Calculated properties

Compound  Space group  Theory  Result
Au1 Ba1 Ga1 In2  I4mm, No. 107  DFT-r2SCAN  Bader volume averaged over Ba sites 27.2 Å³; Bader volume averaged over Au sites 29.3 Å³; Bader volume averaged over In sites 24.9 Å³; Bader volume averaged over Ga sites 22.9 Å³
CaFe6Ge6  P6/mmm  DFT-r2SCAN  Bader volume averaged over Ca sites 11.7 Å³; Bader volume averaged over Fe sites 11.9 Å³; Bader volume averaged over Ge sites 17.0 Å³
Cr1 Pd14 Sc1  P4/mmm, No. 123  DFT-r2SCAN  Bader volume averaged over Sc sites 9.5 Å³; Bader volume averaged over Cr sites 10.7 Å³; Bader volume averaged over Pd sites 15.8 Å³
Ag1 Ca2 Zn16  R3m, No. 160  DFT-r2SCAN  Bader volume averaged over Ca sites 13.9 Å³; Bader volume averaged over Ag sites 19.3 Å³; Bader volume averaged over Zn sites 16.0 Å³